Task: estimate the r2SCAN+rVV10 result for the (100) surface of LaRhPdIn2 (space group P4/nmm) (9.1 Å film).
Answer: calculated band gap 0.00 eV